First-principles data

Task: estimate the r²SCAN+rVV10 result for ordered Ba0.5Sr0.5Pt (Pmmn, orthorhombic).
Answer: magnetic moment per atom 0.0 μB/atom

Q: What does r²SCAN give for MgRh2Sn (Fm-3m, cubic)?
A: The magnetic moment per atom is 0.0 μB/atom.